DFT results

[PET-OMAD-S (machine-learned potential)] GeO2 (Fddd): θD^el = 607.2 K; vs experiment: GeO2 (amorphous): Debye temperature 307 K (from elastic constants, sound velocities)
[DFT (r2SCAN)] C2 Ca1 N2 Se2 (C2/c, #15), +3.6% uniaxial strain along [010]: wavenumber of the lowest-lying optical phonon at the Brillouin zone centre (negative if imaginary) = 45.40 cm⁻¹